Simulation summary

Compound & Space group & Functional & Result \\
\hline
Ta5C3S4 & P3m1 & DFT-PBE & ΔEf -0.8 eV atom⁻¹ \\
CoH5K2 & I4mm, No. 107 & DFT-r2SCAN & net magnetization 0.0 Bohr magnetons per atom \\
MnO5Sr4 & P21/m, No. 11 & r2SCAN+U & average volume per atom 16 Å³/atom \\
Bi2CuGeO6 & C2/c & DFT-r2SCAN & ΔEf -1.3 eV atom⁻¹ \\
PdSnTm & P-62m, No. 189 & DFT-PBE & ΔEf -0.9 eV atom⁻¹ \\
CaNiSi & P4/nmm, No. 129 & DFT-r2SCAN & net magnetization 0.0 Bohr magnetons per atom \\
Co3Ga2Gd & P6/mmm, No. 191 & DFT-r2SCAN & average volume per atom 15 Å³/atom \\
H5Ti4 & R-3m, No. 166 & DFT-r2SCAN & average volume per atom 8 Å³/atom \\
Li2CrCl4 & C2/m & r2SCAN+rVV10 & ΔEf -1.8 eV atom⁻¹ \\
Br2I2Pd & Pbam, No. 55 & DFT-HSE06 & theoretical min. direct gap 0.24 eV \\
AgO3Te & P21/m, No. 11 & DFT-HSE06 & theoretical min. direct gap 3.08 eV; density 6.71 g/cm^3; energy above the convex hull of competing phases 17 meV atom⁻¹ \\
Cl2ILa2 & C2/m, No. 12 & r2SCAN+rVV10 & average volume per atom 33 Å³/atom \\